DFT results

At the r²SCAN + spin-orbit coupling level, electrons in BaNb2O6 (space group Pbam) shows a Seebeck coefficient at 900 K and a carrier concentration of 1e+18 cm⁻³ of -746 μV/K, a Seebeck coefficient at 900 K and a carrier concentration of 1e+19 cm⁻³ of -548 μV/K, a Seebeck coefficient at 900 K and a carrier concentration of 1e+20 cm⁻³ of -353 μV/K and a Seebeck coefficient at 900 K and a carrier concentration of 1e+21 cm⁻³ of -176 μV/K. According to r²SCAN + spin-orbit coupling, hole transport in ZrAsO4 (space group Cm) has a Seebeck coefficient at 900 K and a carrier concentration of 1e+18 cm⁻³ of 814 μV/K, a Seebeck coefficient at 900 K and a carrier concentration of 1e+19 cm⁻³ of 616 μV/K, a Seebeck coefficient at 900 K and a carrier concentration of 1e+20 cm⁻³ of 418 μV/K and a Seebeck coefficient at 900 K and a carrier concentration of 1e+21 cm⁻³ of 219 μV/K. According to r²SCAN+rVV10 and r²SCAN, hexagonal LiI has an effective e_33 along the optimum direction of 0.20 C/m², a highest longitudinal piezoelectric charge constant d of 14.2 pC/N, a maximum shear piezoelectric coefficient d of 20.6 pC/N, a magnitude of the piezoelectric charge constant under hydrostatic pressure of 0.4 pC/N, a piezoelectric voltage constant g_33 maximized over crystal orientation of 297 mV m/N and a max. coupling kt² of 3.4 %. According to r²SCAN+rVV10, Rb2CuCl4 (space group Cmce) has a nearest-neighbour bond length d(Cu–Cl) of 2.27 angstrom and a nearest-neighbour bond length d(Rb–Cl) of 3.25 angstrom. At the r²SCAN+U level, NiMn2O4 (space group Imma) (at 600 K) shows a grain-interior phonon thermal conductivity parallel to a at 100 nm grain size of 7.5 W/m·K, a single-grain lattice thermal conductivity κ_l (b axis, 100 nm grain) of 5.4 W/m·K and a phonon thermal conductivity in the c direction inside one 100 nm grain of 5.5 W/m·K. According to DFT (r2SCAN), InAl11O17 (space group P63/mmc) (at 600 K) has a phonon thermal conductivity along the a axis of 4.6 W/m·K, a b-axis lattice thermal conductivity of 4.6 W/m·K and a c-axis phonon thermal conductivity k_ph of 2.1 W/m·K. According to DFT (r2SCAN), betaII-Li2ZnSiO4 (T/K = 300) has a phonon frequency below which 50% of the heat is carried of 70 1/cm and a phonon frequency below which 90% of the heat is carried of 156 1/cm. At the r²SCAN + spin-orbit coupling level, holes in ErSCl (space group Pmmn) shows a peak relaxation-time-normalized power factor at room temperature of 8.2 ×10¹⁰ W/(m K² s), a peak relaxation-time-normalized power factor at 600 K of 23 ×10¹⁰ W/(m K² s) and a peak relaxation-time-normalized power factor at 900 K of 39 ×10¹⁰ W/(m K² s). According to DFT (r2SCAN), YAl3N4 (space group Cm) has an average Y vibrational frequency ω_av of 217 1/cm, an average Al vibrational frequency ω_av of 389 1/cm and an average N vibrational frequency ω_av of 555 1/cm. At the r²SCAN+rVV10 level, SrBi4S7 (space group Cm) shows an upper bound on the polarization switching barrier of 8.1 meV/atom, an upper bound on the polar well depth of -2.9 meV/atom and an energy of the nonpolar reference structure relative to the polar phase of -2.9 meV/atom. According to DFT (r2SCAN), KPtIO6 (space group P312) (T/K = 300) has a cutoff frequency for 50% of the phonon heat transport in 100 nm grains of 78 1/cm and a cutoff frequency for 90% of the phonon heat transport in 100 nm grains of 220 1/cm. At the DFT (r2SCAN) level, spinel CuRh2S4 (space group Fd-3m) shows an rms vibrational amplitude of copper along a single axis at T = 0 K of 0.046 angstrom, an rms vibrational amplitude of rhodium along a single axis at T = 0 K of 0.035 angstrom and an rms vibrational amplitude of sulfur along a single axis at T = 0 K of 0.046 angstrom.